DFT results

crystal & space group & method & computed lowest direct G₀W₀ quasiparticle gap including SOC [eV] & computed minimum direct gap minus fundamental gap from G0W0 with spin-orbit coupling [eV] \\
\hline
lead(II) pyrovanadate & C2/c, #15 & G0W0@r²SCAN (with r²SCAN's spin-orbit coupling added) & 4.33 & 0.02 \\
BiSbO$_{3}$ & P2$_{1}$/c, #14 & G0W0@r²SCAN (with r²SCAN's spin-orbit coupling added) & 3.38 & 0.00 \\